Q: What does r²SCAN give for In2La5 (C2/c, monoclinic)?
A: The modulus of elasticity in shear is 13 GPa and the E-modulus is 36 GPa.

Q: What does r²SCAN+U give for v(V)^{×} in V4SrO9 (P4/n, tetragonal)?
A: The vacancy-induced change in total magnetic moment is 1 Bohr magnetons.

Q: What does r²SCAN give for Mg3CuZn2Sn3 (P3m1)?
A: The net spin moment is 0.0 μB per atom.

Task: estimate the r²SCAN result for Sc3SiSe2 (C2/c).
Answer: net spin moment 0.0 μB per atom

Q: What does r²SCAN+rVV10 give for Sn2Te3 (R-3m)?
A: The volume per atom is 32 Å³/atom.

Q: What does r²SCAN give for Pd9Ta2Mg (I4/mmm, tetragonal)?
A: The net spin moment is 0.0 μB per atom.

Task: estimate the G0W0 with the Bethe-Salpeter equation (from r²SCAN) result for L-Mg2NF.
Answer: energy of the lowest-lying direct excitonic state at the G₀W₀+BSE level 4.43 eV and calculated electron–hole binding energy counted in the optical gap E_opt 0.36 eV

Task: estimate the r²SCAN+rVV10 result for the (001) CdHgSbCl surface (Pmma, orthorhombic).
Answer: valence band maximum below the vacuum level 5.8 eV

Q: What does r²SCAN give for Ta44SrB90 (C2/m, monoclinic)?
A: The E_form is -0.7 eV per atom.

Task: estimate the RPBE result for the (110) Ni8Mo surface (I4/mmm, tetragonal).
Answer: adsorption energy of atomic oxygen at the GGA-RPBE level 0.098 eV

Task: estimate the r²SCAN result for FeTaGe (P-62m, hexagonal).
Answer: mass per unit volume 11.90 g/cm^3, decomposition energy (negative if stable) -16 meV/atom, cohesive energy Ec 5.75 eV per atom and Fermi-level density of states 0.46 per eV per atom

Task: estimate the r²SCAN result for GaMn3N (Pm-3m, cubic).
Answer: lowest antisite pair formation energy 2.19 eV